DFT results

Sn3Ti2SSe9 (P1, triclinic), P_Se (site 6 of 9), 1-in-18 replacement
functional: PET-OMAD-S (machine-learned potential)
remark: doubtful: it includes the strain energy of another functional's geometry
substitution energy E_sub: 1.5 eV

Au3Ag2Zn2 (C2/m), Mg substituting for Zn, 1 in 8
functional: r²SCAN
substitution energy E_sub: -0.8 eV

ZrHf3C2N2 (R3m, rhombohedral), O_C (next to 3 Hf and 3 Zr), 1-in-8 replacement
functional: SevenNet-l3i5 (machine-learned potential)
substitution energy E_sub: -2.9 eV

LiCa3SbO6 (R-3c), Na substituting for Ca, 1 in 12
functional: GGA-PBEsol
substitution energy E_sub: 4.8 eV

Ir2SrB2 (Fddd, orthorhombic), Al_B, 1-in-12 replacement
functional: optB88-vdW
remark: doubtful: it includes the strain energy of another functional's geometry
substitution energy E_sub: 0.5 eV

Cs3RbCu2P2 (Pm), Si substituting for P (10-fold site), 1 in 8
functional: SevenNet-0 (machine-learned potential)
remark: doubtful: it relaxed to a cell whose proportions differ from the given one's by over 8%
substitution energy E_sub: 1.6 eV

La8Rh3Co (R-3m), Sr substituting for La (next to 3 Rh), 1 in 16
functional: GGA-PBEsol
substitution energy E_sub: 0.5 eV

Y8CP3S4 (R-3m), Bi substituting for Y (next to 1 C, 2 P and 3 S), 1 in 16
functional: HSE
substitution energy E_sub: 4.3 eV

Zr4O (Pm-3m), S substituting for O, 1 in 7
functional: BEEF-vdW
remark: doubtful: it includes the strain energy of another functional's geometry
substitution energy E_sub: 2.8 eV

Hf3C2Sn (P63/mmc), Al substituting for Sn, 1 in 6
functional: HSE
remark: doubtful
substitution energy E_sub: 0.0 eV

SnPt4Sc5 (P4/mmm, tetragonal), Hf_Sc (site 3 of 3), 1-in-20 replacement
functional: r2SCAN+SOC
remark: doubtful: it includes the strain energy of another functional's geometry
substitution energy E_sub: 0.8 eV

A15 niobium stannide, Pd_Nb, 1-in-24 replacement
functional: PET-MAD-S 1.6 (machine-learned potential)
substitution energy E_sub: 0.1 eV

GdNiO3 (R-3c), Ti substituting for Gd, 1 in 8
functional: r²SCAN
remark: doubtful: it includes the strain energy of another functional's geometry
substitution energy E_sub: 1.3 eV

TiNb2HfO8 (Pm, monoclinic), Se_O (site 1 of 8), 1-in-16 replacement
functional: mBEEF
remark: doubtful: it includes the strain energy of another functional's geometry
substitution energy E_sub: 3.4 eV

Nb3ZrC4 (R-3m, rhombohedral), Si_C (next to 3 Nb and 3 Zr), 1-in-16 replacement
functional: BEEF-vdW
remark: doubtful: it includes the strain energy of another functional's geometry
substitution energy E_sub: 3.1 eV

Th2S2SeH2, Bi_Se in a sheet, 1-in-4 replacement
functional: r²SCAN
substitution energy E_sub: 4.0 eV

Sn3GaLa4 (Pmm2, orthorhombic), Zn_Sn (site 2 of 3), 1-in-12 replacement
functional: PET-OMAD-S (machine-learned potential)
substitution energy E_sub: 1.2 eV

NbTi3C2N2 (R3m, rhombohedral), Si_C (next to 6 Ti), 1-in-8 replacement
functional: HSE
substitution energy E_sub: 4.1 eV

Cu3Au-type Ni3Pt, Si_Ni, 1-in-24 replacement
functional: r²SCAN
remark: doubtful
substitution energy E_sub: -1.3 eV

AuSrSi (P-6m2, hexagonal), Sn_Si, 1-in-8 replacement
functional: TM
remark: doubtful: it includes the strain energy of another functional's geometry
substitution energy E_sub: -0.1 eV

La4NiGa3 (Pmm2), Y substituting for La (9-fold site), 1 in 16
functional: r²SCAN
substitution energy E_sub: -0.1 eV

Al2In3P5 (C2/m, monoclinic), Zn_Al, 1-in-6 replacement
functional: r²SCAN
substitution energy E_sub: 1.0 eV

Al4Pt3Sr2Ge (P-4m2, tetragonal), In_Ge, 1-in-4 replacement
functional: PET-OMat-S (machine-learned potential)
substitution energy E_sub: 0.3 eV

cubic BZO, Ce_Zr, 1-in-7 replacement
functional: PET-OMat-S (machine-learned potential)
substitution energy E_sub: 0.9 eV

NbTaSi2P2 (P4mm, tetragonal), As_P (next to 4 Nb, 4 P and 1 Ta), 1-in-16 replacement
functional: TM
remark: doubtful: it includes the strain energy of another functional's geometry
substitution energy E_sub: 0.3 eV

In2AuSrGe (I4mm, tetragonal), Na_Sr, 1-in-5 replacement
functional: DFT-LDA
remark: doubtful: it includes the strain energy of another functional's geometry
substitution energy E_sub: 1.7 eV

AgAuMg2 (P4/mmm, tetragonal), Ca_Mg, 1-in-16 replacement
functional: r²SCAN
substitution energy E_sub: 0.1 eV

Sn2BaO3 (Pca21, orthorhombic), P_O (site 2 of 3), 1-in-12 replacement
functional: r²SCAN
substitution energy E_sub: 4.2 eV

Pb3CdSn2Se6 (P1), Li substituting for Pb (site 1 of 3), 1 in 6
functional: MACE-MPA-0 (machine-learned potential)
substitution energy E_sub: -0.8 eV

Hg2Cd3MgTe6 (P3m1, trigonal), Ag_Cd (site 1 of 3), 1-in-9 replacement
functional: DFT-LDA
remark: doubtful: it includes the strain energy of another functional's geometry
substitution energy E_sub: 1.1 eV

orthorhombic germanium monoselenide, Fe_Ge, 1-in-16 replacement
functional: HSE
remark: doubtful: it includes the strain energy of another functional's geometry
substitution energy E_sub: -0.2 eV

TlSe-type GaInTe2 (I4/mcm, tetragonal), Cd_In, 1-in-8 replacement
functional: HSE
substitution energy E_sub: 0.7 eV